First-principles data

Q: What does r²SCAN+rVV10 give for the reaction Ga-O + H2 → Ga-H + H-O of one molecule with one Ga-O bond in non-crystalline InGaZnO₄ (at one 2.11 Å bond picked as typical, with the attacked Ga bonded to 5 O, and the leaving O to 1 Zn, 2 In and 1 Ga at angles of 98°, 110° and 139° to the bond, before the molecule comes) (remark: a learned potential made the glass)?
A: The net Bader charge of the gallium atom under attack is 1.94 e and the net Bader charge on the departing O is -1.28 e.